DFT results

the tetragonal Fe5Co3PdNi(110) surface [P4mm] (film 3.8 angstroms in thickness) was studied in SevenNet-l3i5 (machine-learned potential), where its surface energy equals 1.75 J/m2.
Within TM, the monoclinic Cs2NbBr2I4(001) surface [C2/m] (film 13.1 angstroms in thickness) (remark: doubtful: it includes the strain energy of another functional's geometry) is found to have a surface energy of 0.07 J/m2.